DFT results

RPBE//r2SCAN+rVV10 predicts that the etch step (*O)3Si(OCH3) + HCl(g) → (*O)2SiCl(OCH3) + *OH (HCl breaking the Si-O back bond) on α-cristobalite SiO2(101) with 4.9 × 10¹⁴ OCH3 cm⁻² (cell area 1.63 nm²) (remark: r2SCAN+rVV10 missed its lab check on barriers) has a barrier height ΔE‡ above the adsorbed pre-reaction complex of 1.92 eV, a barrier height relative to the separated reactants of 1.92 eV, an Ea,rev of -0.10 eV and an overall forward barrier (maximum energy rise between any two states in reaction order) of 2.02 eV.